Computed values

Calculations on KO2Sc (R-3m) with r2SCAN yield an E_rel (chalcopyrite) of 100 meV/atom.
Calculations on Au3K2P2Rb (R-3m) with HSE06 yield a theoretical minimum direct energy gap of 1.66 eV and a theoretical band gap including spin-orbit coupling of 1.42 eV.
Calculations on the (310) surface plane of Al5Mn4 (C2/m) with r2SCAN yield a specific surface energy of 1.5 J m⁻².
Calculations on Al3Fe4Ti2 (P-3m1) with r2SCAN (remark: the magnetic order is undecided) yield a magnetization M of 0.1 μ_B/atom.
With PBEsol+DMFT at 600 K with a fixed double counting, paramagnetic, we obtain for Nb3PdS6 (P6_322) a gap in the paramagnetic DMFT spectral function of 0.0 eV, a m*/m_band (DMFT) of 1.18, a Sommerfeld constant per formula unit calculated within DMFT of 24.2 mJ/(mol K²), a DMFT instantaneous local magnetic moment of 1.676 μB and a long-time μ_loc (DMFT) of 0.20 μB.
With r2SCAN, we obtain for CoGa2Sm3 (Pnma) (remark: 4f moments left out) a magnetization M of 0.0 μ_B/atom.
Calculations on the (012) surface of MoCoSi (Pnma) with r2SCAN yield a specific surface energy of 2.6 J m⁻².
Calculations on the (20-1) surface plane of Se4V3 (C2/m) with r2SCAN yield an IP of 5.0 eV.